Calculated properties

atomic N on the Co/Si-terminated CoSi(100) surface, the most weakly bound atom of an adsorbed layer of 5.1 N atoms/nm² (4 per cell), with the others left on the surface, most stable site by rev-vdW-DF2 (remark: metastable, as a structure with two adatoms bonded lies lower) → vibrational frequency of N in the fixed host (lowest of three modes) 284 cm⁻¹, vibrational frequency of N in the fixed host (middle of three modes) 468 cm⁻¹, vibrational frequency of N in the fixed host (highest of three modes) 684 cm⁻¹
an extra N atom in amorphous Al60Ti40, in one cell, at the most stable site, with nearby atoms Ti 1.94, Ti 1.98, Ti 2.11, Ti 2.12, Ti 2.14 Å away by r2SCAN (remark: a learned potential made the glass) → vibrational frequency of N in the fixed host (lowest of three modes) 299 cm⁻¹, vibrational frequency of N in the fixed host (middle of three modes) 430 cm⁻¹, vibrational frequency of N in the fixed host (highest of three modes) 633 cm⁻¹
subsurface interstitial N under the Ni/Si-terminated NiSi(010) surface, axes b < a < c, 1.7 N atoms/nm², most stable site 2.15 to 4.3 Å deep by rev-vdW-DF2 (remark: run without spin, though it may be magnetic) → vibrational frequency of N in the fixed host (lowest of three modes) 437 cm⁻¹, vibrational frequency of N in the fixed host (middle of three modes) 514 cm⁻¹, vibrational frequency of N in the fixed host (highest of three modes) 693 cm⁻¹
N/Ni(111) (ferromagnetic), 2.1 N/nm², most stable site by rev-vdW-DF2 → vibrational frequency of N in the fixed host (lowest of three modes) 508 cm⁻¹, vibrational frequency of N in the fixed host (middle of three modes) 510 cm⁻¹, vibrational frequency of N in the fixed host (highest of three modes) 562 cm⁻¹
subsurface N interstitial at the Sc-terminated ScSi(010) surface, axis convention c < a < b, Γ_N = 1.7 nm⁻², preferred site 0–2.15 Å deep by rev-vdW-DF2 → vibrational frequency of N in the fixed host (lowest of three modes) 319 cm⁻¹, vibrational frequency of N in the fixed host (middle of three modes) 530 cm⁻¹, vibrational frequency of N in the fixed host (highest of three modes) 676 cm⁻¹